Simulation summary

| compound | symmetry | case | theory | remark | result |
|---|---|---|---|---|---|
| sphalerite-type CdTe | - | tellurium vacancy neighboring a hydrogen interstitial (V_Te–H_i), charge -1, C2v symmetry, atom: the defect's H, with 2 Cd as neighbours | r2SCAN | the cell may be too small | bond angle Cd-H-Cd 160 degrees |
| surface formed by adsorbing HBr on bare rutile SnO2(110) at an areal density of 3.1 nm⁻² | - | A = 1.29 nm² per surface cell | RPBE//r²SCAN+rVV10 | sensitive to the slab's thickness | shift of the vacuum level from the unmodified surface (against the potential deep in the slab) -0.03 eV |
| cubic Y2O3 | Ia-3 | Zn on Y's site, charge -2, spin 1/2, on the Y site with 6 O at a mean 2.28 Å, about C1 symmetry, nucleus: Zn with 3 O at 2.00 to 2.07 Å, part of the defect and with the most spin | HSE06 | this charge is never the stable one | quadrupole coupling eQVzz/h of ⁶⁷Zn 26.9 MHz; field-gradient asymmetry η 0.33; net spin on the atom (in its Voronoi cell) 0.342 electrons; net s spin on the atom (in its PAW sphere) 0.069 electrons; net p spin on the atom (in its PAW sphere) 0.055 electrons; net d spin on the atom (in its PAW sphere) 0.015 electrons |
| HfO2(001) (monoclinic, hydroxylated, bridging OH at 7.6 nm⁻²) | - | surface Hf atom (bonded to 6 O, and to Cl of the adsorbate; 1.1 Å below the adsorbate-free surface's top heavy atom; Hf-O 1.96 to 2.26 Å, Hf-adsorbate Cl 2.83 Å) beside intact adsorbed SiCl4, θ = 0.95 nm⁻² | r²SCAN ΔSCF on r²SCAN+rVV10 geometries | its lab check passed, but had no case like this; less sure for a transition metal in a compound | core-level Hf 4f7/2 binding-energy shift (relative to the substrate's own line) 0.01 eV; initial-state part of the Hf 4f7/2 shift (relative to the substrate's own line) -0.14 eV; final-state (screening) part of the Hf 4f7/2 shift (relative to the substrate's own line) 0.15 eV |
| ordered Hf0.5Zr0.5O2 | Pc | substitutional tantalum impurity at the hafnium site neighboring a substitutional yttrium impurity at the hafnium site (Ta_Hf–Y_Hf), polar orthorhombic phase, Hf and Zr in alternate (001) planes, charge +1, spin 1/2, about C1 symmetry, nucleus: Zr with 7 O at 2.04 to 2.26 Å, 3.13 Å from the atom with the most spin | DD-PBE0 on HSE06 geometries | a lower, rearranged state exists; the isotropic part lacks core polarization | axial ⁹¹Zr hyperfine coupling b (A∥ = a + 2b) -0.31 MHz |
| TaF4I + HI → TaF3I2 + HF protolysis transition state in the gas phase | - | singlet PES | ωB97X-D3(BJ) | - | H-F distance (forming bond) 1.25 Å; H-F Mayer bond order (forming bond) 0.33 |
| RuAl | Pm-3m | C–C interstitial–interstitial complex, CsCl-type host, 108-site supercell, C–C distance 1.51 Å, 3 host neighbours shared, environment of each C 2 Al + 4 Ru | r2SCAN | not checked against measurements | binding energy (positive if they attract) -0.384 eV |
| Co | Fm-3m | Ar bound to a monovacancy, FM, vacancy-trapped Ar coordinated by 12 Co, relative to Ar gas, vacancy formation counted | PBEsol on rescaled RPBE geometries | not checked against measurements | solution energy (without zero-point energy) 7.47 eV; solution energy (with zero-point energy from RPBE) 7.49 eV |
| alpha-BeO | - | substitutional boron impurity at the beryllium site neighboring a substitutional boron impurity at the beryllium site (B_Be–B_Be), charge 0, C1 symmetry, local vibrational mode: the highest of 2, mainly a stretch of O-B | r2SCAN | its lab check passed, but had no case like this | isotope shift of the harmonic wavenumber (¹⁰B in place of ¹¹B at both of the defect's B) 37.0 cm-1; isotope shift of the harmonic wavenumber (¹⁸O in place of ¹⁶O at an O 1.40 Å from the defect's B) -19.2 cm-1 |
| hafnon (HfSiO4) | - | substitutional nitrogen impurity at the oxygen site neighboring a silicon-on-hafnium antisite (N_O–Si_Hf), charge -2, spin 1/2, about C1 symmetry, nucleus: O with 1 Si at 1.59 Å and 1 Hf at 2.07 Å, 2.81 Å from the atom with the most spin | HSE06 | - | principal ¹⁷O hyperfine value (smallest in size) -47.4 MHz; principal ¹⁷O hyperfine value (middle in size) -47.5 MHz; principal ¹⁷O hyperfine value (largest in size) -59.2 MHz; core-polarization part of the isotropic ¹⁷O hyperfine coupling 2.18 MHz |
| non-crystalline Ga-Zn oxide of metal composition Ga:Zn = 1:5 | - | O atom (neighbours Zn at 1.87 Å (which has 3 O), Zn at 1.93 Å (4 O), Zn at 1.98 Å (4 O), Zn at 2.29 Å (4 O); 2.61 Å from the defect) at interstitial H (charge -1; as H on metal; nearest metals Zn at 1.7 Å, Zn at 1.7 Å, Ga at 2.9 Å, Zn at 3.2 Å and Zn at 3.2 Å) | r²SCAN ΔSCF | not checked against measurements; a learned potential made the glass; usually not the lowest form at this charge; without the cell's charged background, about 0.2 eV higher per unit of positive charge | core-level O 1s binding-energy shift (relative to its element's mean in the defect-free film) -0.32 eV |
| the aqueous cleavage of the Si-O bond of SiF3-OSiH3 (a cluster model of SiO2) by OH⁻ | - | 2 further explicit waters, etchant at 1 mol/L, associative path | ωB97M-V/SMD//B3LYP-D4 | this method missed its lab check | electronic energy of the reactant complex relative to the separated reactants -17.4 kJ/mol; electronic energy of the first intermediate relative to the separated reactants (adduct) -161.8 kJ/mol; electronic energy of the second transition state relative to the separated reactants (Si-O forms) -133.5 kJ/mol; electronic energy of the second intermediate relative to the separated reactants (adduct) -138.1 kJ/mol; electronic energy of the third transition state relative to the separated reactants (Si-O breaks and 2 H transfers) -87.8 kJ/mol; electronic energy of the product complex relative to the separated reactants -153.9 kJ/mol |